Simulation summary

A (10-10) slab of Al5V (film thickness ca. 13 Å, Miller–Bravais indices {11-20} in the hexagonal parent, In substitution at the outermost Al positions) was studied in HSE06, where its density of states within about 0.2 eV of the Fermi level equals 0.331 states/eV per atom, its spin polarisation near the Fermi level equals -23.98 % and its largest spin moment on one atom equals 2.705 μB.
Within PBEsol, Ge2NdRh2 [I4/mmm] (remark: doubtful) is found to have a density of states within about 0.2 eV of the Fermi level of 1.366 states/eV per atom.
Within r²SCAN, the Hf2InPd3(10-10) surface [P-3m1] (slab thickness = 12.0 Å) is found to have a density of states within about 0.2 eV of the Fermi level of 0.607 states/eV per atom.
Within optB88-vdW, the Mo3Ta4(0001) surface [R-3m] (slab thickness = 13.1 Å) is found to have a density of states within about 0.2 eV of the Fermi level of 0.858 states/eV per atom.
The (110) surface of Mg3ZnAl [C2/m] (4.2 Å film) was studied in HISS (remark: doubtful), where its density of states within about 0.2 eV of the Fermi level equals 0.531 states/eV per atom.
the Al2Mo3W3(10-10) surface [R32] (slab thickness = 4.0 Å) was studied in PBEsol, where its density of states within about 0.2 eV of the Fermi level equals 0.948 states/eV per atom.
the Ga2LaPdSi(100) surface [Imm2] (slab thickness = 8.4 Å) was studied in v2-sregTM, where its density of states within about 0.2 eV of the Fermi level equals 0.478 states/eV per atom.
Within PBEsol, the F8LaSr2(001) surface [Immm] (slab thickness = 6.1 Å) is found to have a density of states within about 0.2 eV of the Fermi level of 0.997 states/eV per atom.